Simulation summary

At the PET-MAD-S 1.6 (machine-learned potential) level, ordered BiSbSe1.5Te1.5 (Cm) shows a formation enthalpy of -0.28 eV/atom. At the PBEsol level, Ga3As2Sb (Imm2) shows a formation enthalpy of -0.23 eV/atom. According to PBEsol, AgCu3O2 (Cmce) has a formation enthalpy of -0.33 eV/atom. According to PBE, HfZrTiSiO8 (I-4m2) has a formation enthalpy of -3.18 eV/atom. According to PBE, MnP-type PdSi (remark: doubtful: it includes the strain energy of another functional's geometry) has a formation enthalpy of -0.53 eV/atom. Experimentally, it has a formation enthalpy of -54 kJ/mol. According to PET-OMAD-S (machine-learned potential), CsKS (F-43m) has a formation enthalpy of -1.05 eV/atom. According to r2SCAN, In4AlP5 (R3m) (remark: doubtful: it includes the strain energy of another functional's geometry) has a formation enthalpy of -0.42 eV/atom. According to PET-OMat-S (machine-learned potential), a sheet of SnGeSe4 (C2/m) (1 layer) (remark: doubtful: it includes the strain energy of another functional's geometry) has a formation enthalpy of -0.21 eV/atom.